Calculated properties

With DFT-r2SCAN, we obtain for the 119Sn Mössbauer spectrum of tetragonal ZrRh$_{4}$Sn$_{6}$ (I$\bar{4}$2m, #121) an average isomer shift relative to CaSnO$_{3}$ or SnO$_{2}$ of 1.81 mm/s.